Calculated properties

Q: What does r²SCAN+rVV10 give for the rhombohedral Sb(0001)/α-CdP2(100) interface (remark: this method failed a lab check: work of separation)?
A: The work of separation W_sep is 0.48 J m-2.

Task: estimate the r²SCAN+rVV10 result for the tetragonal MgSiAs2(001)/zinc-blende BeTe(100) interface, lattice match 2.
Answer: ideal work of separation 2.10 J m-2, smallest atom-to-atom distance between the two slabs 2.23 Å and potential step due to the interface dipole -1.16 eV

Q: What does r²SCAN+rVV10 give for the rock-salt HoAs(100)/orthorhombic Ta5B6(111) interface?
A: The work of separation W_sep is 2.21 J m-2, the shortest nearest-neighbour distance across the interface is 2.46 Å and the work function of HoAs minus that of Ta5B6 is -0.40 eV.

Q: What does r²SCAN+rVV10 give for Au(001) on Ga2O3(0001) (corundum structure) (remark: this method failed a lab check: a work of adhesion's change between two substrates)?
A: The work of separation W_sep is 1.02 J m-2, the adhesion work (no more than twice the surface energy of the metal) is 1.02 J m-2 and the wetting angle θ is 105 deg.